Calculated properties

r2SCAN gives AlBNP (Pmm2, orthorhombic) (under uniaxial strain of +2.4% in the [001] direction) an a of 2.763 Å, a unit-cell parameter b of 3.322 Å, a length of lattice vector c of 4.912 Å, a crystallographic density Dx of 3.049 g/cm3, a mean nearest-neighbor separation of 1.795 Å and a d_min(Al–first shell) of 1.917 Å.
r2SCAN gives In2Al2AsSb3 (P3m1, trigonal) an a of 4.408 Å, a length of lattice vector c of 14.52 Å, a crystallographic density Dx of 4.920 g/cm3 and a mean nearest-neighbor separation of 2.641 Å.
r2SCAN predicts that Ga2BP3 (P3m1, trigonal) (-0.75% (0001) biaxial strain) has an a of 3.620 Å, a length of lattice vector c of 9.055 Å, a crystallographic density Dx of 3.930 g/cm3, a mean nearest-neighbor separation of 2.155 Å, a d_min(P–first shell) of 1.961 Å and a longest P bond length in the first coordination shell of 2.347 Å.
r2SCAN gives Rb6Au4BrCl (I4/mmm, tetragonal) an a of 5.744 Å, a length of lattice vector c of 24.70 Å, a crystallographic density Dx of 5.769 g/cm3, a mean nearest-neighbor separation of 3.510 Å and an average distance between Rb and its 8 nearest neighbours of 3.534 Å.
r²SCAN+D3(BJ) predicts that TeSbI (P2_1/m, monoclinic) has an a of 7.003 Å, a unit-cell parameter b of 4.271 Å, a length of lattice vector c of 7.476 Å, a crystallographic density Dx of 5.589 g/cm3, a mean nearest-neighbor separation of 3.022 Å and an average distance between Sb and its 6 nearest neighbours of 3.098 Å. Measurements on TeSbI (orthorhombic) find a density of 5.96 g/cm³ (X-ray density).
r2SCAN predicts that BaScAgS2Se (Cmcm, orthorhombic) has an a of 4.048 Å, a unit-cell parameter b of 13.87 Å, a length of lattice vector c of 10.27 Å, a crystallographic density Dx of 4.991 g/cm3, a mean nearest-neighbor separation of 2.642 Å and an average distance between Se and its 4 nearest neighbours of 2.691 Å.
r2SCAN gives Sn4SiGe5 (R3m, rhombohedral) (P = 0.5 GPa) an a of 4.236 Å, a length of lattice vector c of 52.24 Å, a crystallographic density Dx of 5.314 g/cm3, a mean nearest-neighbor separation of 2.532 Å, a d_min(Ge–first shell) of 2.396 Å and a longest Ge bond length in the first coordination shell of 2.614 Å.
r2SCAN predicts that MgGeP2O8 (C2/m, monoclinic) (under uniaxial strain of -1% in the [001] direction) has an a of 7.683 Å, a unit-cell parameter b of 5.147 Å, a length of lattice vector c of 6.298 Å, a crystallographic density Dx of 3.826 g/cm3, a mean nearest-neighbor separation of 1.591 Å and a d_min(Mg–first shell) of 1.975 Å.
r2SCAN gives Cu2SiS3 (Cmc2_1, orthorhombic) an a of 10.91 Å, a unit-cell parameter b of 6.352 Å, a length of lattice vector c of 6.042 Å, a crystallographic density Dx of 3.987 g/cm3, a mean nearest-neighbor separation of 2.172 Å and a d_min(Cu–first shell) of 2.268 Å. Experimentally, it has a = 3.684, c = 6.004 Å (high-temperature form, 298 K, on the paper's own axes) and a density of 3.81 g/cm³ (high-temperature form).
PBEsol predicts that LaCoNiAs2 (I-4m2, tetragonal) (under uniaxial strain of -1% in the [001] direction) has an a of 4.074 Å, a length of lattice vector c of 9.998 Å, a crystallographic density Dx of 8.134 g/cm3, a mean nearest-neighbor separation of 2.504 Å, a d_min(La–first shell) of 3.186 Å and a longest La bond length in the first coordination shell of 3.224 Å.
HSE06 gives NaAgYInI6 (R3, rhombohedral) (+2% (0001) biaxial strain) an a of 8.081 Å, a length of lattice vector c of 21.95 Å, a crystallographic density Dx of 4.399 g/cm3, a mean nearest-neighbor separation of 3.110 Å, a d_min(I–first shell) of 3.045 Å and a longest I bond length in the first coordination shell of 3.558 Å.
r2SCAN gives MgZnO2 (P-6m2) an a of 3.472 Å, a length of lattice vector c of 4.276 Å, a crystallographic density Dx of 4.528 g/cm3, a mean nearest-neighbor separation of 2.004 Å and a minimum pair distance r_min around Zn sites of 2.004 Å.
r2SCAN gives HfGeO4 (Cmmm, orthorhombic) (+3% (001) biaxial strain) an a of 6.681 Å, a unit-cell parameter b of 6.822 Å, a length of lattice vector c of 2.994 Å, a crystallographic density Dx of 7.670 g/cm3, a mean nearest-neighbor separation of 1.965 Å and a d_min(O–first shell) of 1.948 Å.
HSE06 predicts that MgZn4Se2Te3 (I-4m2, tetragonal) (under uniaxial strain of +1.2% in the [001] direction) has an a of 4.251 Å, a length of lattice vector c of 30.29 Å, a crystallographic density Dx of 5.014 g/cm3, a mean nearest-neighbor separation of 2.592 Å, a d_min(Mg–first shell) of 2.590 Å and a longest Mg bond length in the first coordination shell of 2.590 Å.
r2SCAN gives SrGeF6 (Fm-3m, cubic) (-2.4% (111) biaxial strain) an a of 8.383 Å, a crystallographic density Dx of 3.099 g/cm3, a mean nearest-neighbor separation of 1.871 Å, a d_min(F–first shell) of 1.797 Å, a longest F bond length in the first coordination shell of 1.797 Å and a strain component in the direction normal to (111) of 3.685 %.
rVV10 gives FeCl4 (Cmmm) an a of 7.625 Å, a unit-cell parameter b of 8.297 Å, a length of lattice vector c of 3.423 Å, a crystallographic density Dx of 3.031 g/cm3 and a mean nearest-neighbor separation of 2.237 Å.